DFT results

Compound & Symmetry & System & Theory & Remark & ΔEf [eV] \\
\hline
ordered Hf₀.₅Ti₀.₅O₂ & P2₁2₁2 & neutral hafnium antisite on the titanium site, 24-atom supercell, referenced to the pure elements & MACE-MPA-0 (machine-learned potential) & - & -1.66 \\
WO₃ & Cmcm & neutral hydrogen at an interstitial site, 32-atom supercell, referenced to the pure elements & MS2 & doubtful: it includes the strain energy of another functional's geometry & 2.42 \\
TaNbW₂C₄ & P3m1 & neutral tungsten monovacancy (site 1 of 2), 32-atom supercell, referenced to the pure elements & MACE-MPA-0 (machine-learned potential) & - & 2.59 \\
CaPbTe₂ & P4/mmm & neutral hydrogen at an interstitial site, 32-atom supercell, referenced to the pure elements & MACE-MPA-0 (machine-learned potential) & - & 1.16 \\
NbMoS₂Se₂ & P6̄m2 & neutral molybdenum antisite on the niobium site, 24-atom supercell, referenced to the pure elements & optB88-vdW & doubtful: it includes the strain energy of another functional's geometry & 0.59 \\
ordered Rb₀.₅Na₀.₅F & R3̄m & neutral fluorine monovacancy, 28-atom supercell, referenced to the pure elements & SevenNet-0 (machine-learned potential) & - & 4.19 \\
ordered GaP₀.₅Sb₀.₅ & P3m1 & neutral gallium antisite on the phosphorus site, 36-atom supercell, referenced to the pure elements & DFT (PBE) & - & 1.17 \\
beta-Ge3N4 & P63/m & neutral N vacancy (site 2 of 2), 28-atom cell, Ge-rich & DFT-LDA & doubtful: it includes the strain energy of another functional's geometry & 2.72 \\